Computed values

Q: What does r2SCAN meta-GGA give for WTi2Mo2C5 [R3m] ((0001) in-plane biaxial strain of -3.6%, no out-of-plane cell relaxation)?
A: The average nearest-neighbour interatomic distance is 2.117 angstrom, the shortest W–X distance (X in the first shell) is 2.119 angstrom and the d_max from W to its first coordination shell is 2.138 angstrom.

Q: What does HSE06+D3(BJ) give for AgS2TaO7 [Cmcm]?
A: The calculated lowest direct band-gap energy E_dir is 3.598 eV.

Task: estimate the r2SCAN meta-GGA result for Pb2CdSnSe2S2 [Pm] (+0.8% biaxial strain in the (100) plane).
Answer: lattice parameter a 7.239 angstrom, lattice parameter b 4.218 angstrom, unit-cell edge length c 20.53 angstrom, crystallographic density D_x 6.895 g/cm³, average nearest-neighbour interatomic distance 2.860 angstrom and shortest Pb–X distance (X in the first shell) 2.881 angstrom

Task: estimate the r2SCAN meta-GGA result for Ru2Nb2C3 [C2/m] (under biaxial strain of +1% in the (010) plane).
Answer: mean atomic volume 12.1 Å3/atom

Task: estimate the r2SCAN+D3(BJ) result for GeH3Cl [Cmc2_1].
Answer: mean atomic volume 15.9 Å3/atom

Q: What does HSE06 hybrid DFT give for WPd4 [I4/m] (remark: doubtful: the average over energy may be far from the value at the Fermi level itself, and can even change the other way)?
A: The DOS within ~0.2 eV of E_F is 0.544 states/eV per atom.

Q: What does mBEEF give for Pb6Ge3Si5 [R3m] (remark: doubtful: it includes the strain energy of another functional's geometry)?
A: The formation energy is 0.32 eV atom⁻¹.

Q: What does SevenNet-0 (machine-learned potential) give for LiNbO3-type MgTiO3?
A: The lowest optical-branch frequency at the BZ center (negative for an imaginary mode) is 217.7 1/cm.

Task: estimate the r2SCAN+rVV10 result for NbSiC2 [R3m].
Answer: formation energy 0.34 eV atom⁻¹

Q: What does DFT (PBEsol) give for Ba4Mg4AsP3O2 [Amm2] (-3% biaxial strain in the (010) plane)?
A: The mean atomic volume is 20.9 Å3/atom.

Task: estimate the MS0 result for B2 YbIn (remark: doubtful).
Answer: DOS within ~0.2 eV of E_F 0.418 states/eV per atom

Q: What does evGW@r2SCAN give for BaSrO4 [C2/m]?
A: The calculated lowest direct band-gap energy E_dir is 6.354 eV and the median ħω of optical transitions is 13.85 eV.

Task: estimate the optB88-vdW result for TaPdTe4 [Cm] (on the lattice of VPdTe4).
Answer: DOS within ~0.2 eV of E_F 0.526 states/eV per atom

Q: What does HSE06 hybrid DFT give for PdTe5 [C2/m] (under biaxial strain of -2% in the (001) plane)?
A: The DOS within ~0.2 eV of E_F is 0.110 states/eV per atom.

Task: estimate the DFT (PBEsol) result for V2Cu3Ni3 [Pmmm].
Answer: mean atomic volume 11.5 Å3/atom

Task: estimate the PET-OMat-S (machine-learned potential) result for FeCo9Zn2 [P4/mmm].
Answer: mean atomic volume 11.3 Å3/atom